Computed values

At the r²SCAN level, orthorhombic P2 Rh3 Sr3 in Pnma shows a NN Rh–P separation of 2.37 angstrom and a NN Sr–Rh separation of 2.76 angstrom.
At the HSE level, SrZnOTe in Cmc21 shows a calculated smallest direct band-gap energy Eg,dir of 2.84 eV, a calculated Eg (with SOC) of 2.70 eV and a calculated minimum direct band gap with spin-orbit coupling of 2.70 eV.
According to r2SCAN+U, rhombohedral I1 Li3 Ni3 O8 in R-3m has a net spin moment of 0.00 Bohr magnetons per atom.
At the r²SCAN level, orthorhombic La2 Pt3 in Immm shows an electric field gradient Vzz at La of -8.57 ×10²¹ V/m², an EFG asymmetry parameter η at the La site of 0.89, an abs(CQ) for La of 42.7 MHz and a highest zero-field quadrupole resonance frequency of the La nuclei of 8.37 MHz.
According to r2SCAN+rVV10, monoclinic Ir1 O8 S2 in C2/m has a net spin moment of 0.00 Bohr magnetons per atom.
According to r²SCAN, CuInS2 in P3m1 has an ε′(633 nm) of 9.3 and an optical dielectric constant (imaginary part, 633 nm) of 2.7.
At the r²SCAN level, tetragonal ordered VW0.2Mo0.8 in P4/mmm shows a N_3d(EF) of V in states/(eV·V atom) of 0.60, a N_5d(EF) of W in states/(eV·W atom) of 0.46 and a N_4d(EF) of Mo in states/(eV·Mo atom) of 0.45.
At the r²SCAN level, tetragonal Ag6 Ba1 Sb2 in P4/mmm shows a C11 of 102 GPa, a C12 of 12.3 GPa, a C13 of 46.6 GPa, a C33 of 80.8 GPa, a C44 of 17.8 GPa and a C66 of 5.5 GPa.
According to r2SCAN+rVV10, monoclinic C16H16BrF3O2 in P21 has an atomic volume of 9.4 Å^3/atom.
According to r²SCAN, the 197Au Mössbauer spectrum of cubic Ag1 Au1 Pt1 Y1 in F-43m has a gold quadrupole splitting Δ of 0.00 mm/s.
At the r2SCAN+rVV10 level, orthorhombic Ba1 Mn1 Sr1 Te3 in Cmcm shows a conduction-band effective mass along a of 0.37 m0, an electron effective mass along [010] of 0.64 m0 and an effective electron mass in the c direction of 0.74 m0.
At the HSE level, monoclinic Ba2 H6 Mg1 O6 in P21/c shows a calculated energy band gap of 6.48 eV.